Within PBEsol, HfNb2MoC4 (space group C2/m) is found to have a bulk modulus of 309 GPa.

Within PET-OMAD-S (machine-learned potential), K2NbBr2I4 (space group C2/m) is found to have a bulk modulus of 13 GPa.

YCuMoWO8 (space group No. 1) was studied in PET-OMat-S (machine-learned potential), where its bulk modulus equals 85 GPa.

Within r2SCAN, Ag3PSe4 (space group No. 31) is found to have a bulk modulus of 43 GPa.

Pb5SSe4 (space group I4/m) was studied in PBEsol, where its bulk modulus equals 55 GPa.

Within PET-OMat-S (machine-learned potential), strontium lanthanum zinc silicide (SrLaZn2Si2) (space group No. 164) is found to have a bulk modulus of 61 GPa.

intermetallic Mn5Co (space group No. 65) was studied in PBEsol (remark: doubtful), where its bulk modulus equals 208 GPa.

cadmium mercury zinc telluride (CdHgZn3Te5) (space group No. 8) was studied in PET-OMAD-S (machine-learned potential), where its bulk modulus equals 45 GPa.